According to r2SCAN on HSE06 geometries, the B_{Ga}-Ca_{Ga} associate in hexagonal gallium nitride (charge 0, spin 1/2, about Cs symmetry, nucleus: Ca with 4 N at 2.22 to 2.29 Å, part of the defect, 3.14 Å from the atom with the most spin) has a quadrupole coupling constant e²qQ/h of ⁴³Ca of -1.77 MHz and a spin-up minus spin-down electron count in the atom's Voronoi cell of 0.000 electrons.

According to PBEsol on HSE06 geometries, the Ca_{Al}-Ti_{Al} associate in wurtzite aluminum nitride (P6_3mc) (charge +1, spin 1/2, about C1 symmetry, nucleus: Ca with 5 N at 2.16 to 2.84 Å, part of the defect, 2.21 Å from the atom with the most spin) has a quadrupole coupling constant e²qQ/h of ⁴³Ca of 3.09 MHz and a spin-up minus spin-down electron count in the atom's Voronoi cell of 0.047 electrons.

At the DD-PBE0 on HSE06 geometries level, the C_{Al}-Ca_{Al} associate in alpha-aluminum oxide (R-3c) (charge -3, spin 1/2, about C1 symmetry, nucleus: Ca with 6 O at 2.06 to 2.40 Å and 1 C at 2.75 Å, part of the defect, 2.75 Å from the atom with the most spin) shows a quadrupole coupling constant e²qQ/h of ⁴³Ca of -5.17 MHz and a spin-up minus spin-down electron count in the atom's Voronoi cell of 0.001 electrons.

At the r2SCAN on HSE06 geometries level, the Ca_{Y}-N_{O} associate in cubic yttria (charge -1, spin 1/2, on the Y site with 6 O at a mean 2.28 Å, about C1 symmetry, nucleus: Ca with 5 O at 2.29 to 2.41 Å and 1 N at 2.51 Å, part of the defect, 2.51 Å from the atom with the most spin) shows a quadrupole coupling constant e²qQ/h of ⁴³Ca of 2.08 MHz and a spin-up minus spin-down electron count in the atom's Voronoi cell of 0.032 electrons.

At the PBEsol on HSE06 geometries level, the Ca_{Zr}-H_{i} associate in baddeleyite (zirconium dioxide) (charge 0, spin 1/2, about C1 symmetry, nucleus: Ca with 1 H at 2.21 Å and 7 O at 2.22 to 2.50 Å, part of the defect, 2.5 Å from the atom with the most spin) (remark: this charge is never the stable one) shows a quadrupole coupling constant e²qQ/h of ⁴³Ca of -1.22 MHz and a spin-up minus spin-down electron count in the atom's Voronoi cell of 0.006 electrons.

At the r2SCAN on HSE06 geometries level, Ca on Ga's site next to Cl on O's site in beta-Ga2O3 (C2/m) (charge +1, spin 1/2, on the O site with 3 Ga at a mean 1.91 Å and the Ga site with 6 O at a mean 2.00 Å, about C1 symmetry, nucleus: Ca with 5 O at 2.11 to 2.36 Å and 1 Cl at 2.55 Å, part of the defect, 2.36 Å from the atom with the most spin) (remark: the sign means little, as η is near 1) shows a quadrupole coupling constant e²qQ/h of ⁴³Ca of -4.05 MHz.

According to HSE, Ca on Hf's site next to N on O's site in monoclinic HfO2 (P21/c) (charge 0, spin 1/2, on the O site with 3 Hf at a mean 2.08 Å, about C1 symmetry, nucleus: Ca with 6 O at 2.18 to 2.38 Å and 1 N at 2.43 Å, part of the defect, 2.43 Å from the atom with the most spin) has a quadrupole coupling constant e²qQ/h of ⁴³Ca of -3.90 MHz, a ηQ of 0.32, a spin-up minus spin-down electron count in the atom's Voronoi cell of 0.026 electrons, an integrated p spin density inside the atomic PAW sphere of 0.002 electrons and an integrated d spin density inside the atomic PAW sphere of 0.015 electrons.

According to HSE, the point defect Ca_{Si} in 4H-silicon carbide (4H polytype, charge 0, spin 1, on the quasi-cubic site of Si, about Cs symmetry, nucleus: Ca with 5 C at 2.23 to 2.89 Å, part of the defect, 2.24 Å from the atom with the most spin) has a quadrupole coupling constant e²qQ/h of ⁴³Ca of 3.17 MHz, a ηQ of 0.41, a spin-up minus spin-down electron count in the atom's Voronoi cell of 0.138 electrons, an integrated s spin density inside the atomic PAW sphere of 0.004 electrons, an integrated p spin density inside the atomic PAW sphere of 0.028 electrons and an integrated d spin density inside the atomic PAW sphere of 0.104 electrons.